[r2SCAN meta-GGA] GaAl3P4 [P-43m], O on P's site, an ordered alloy (remark: this charge state isn't settled): minimum O–Al interatomic distance in charge state 0 = 1.90 Å, off-centre displacement of the O atom at charge 0 = 0.64 Å, minimum O–Al interatomic distance in charge state -1 = 1.85 Å, off-centre displacement of the O atom at charge -1 = 0.84 Å